Simulation summary

(110) orthorhombic LiCu2PS4 surface [Pmn21, orthorhombic]; DFT-r2SCAN; ionization energy 5.02 eV
orthorhombic CrB2O6 [Pnma, orthorhombic]; DFT-r2SCAN; theoretical band gap 3.02 eV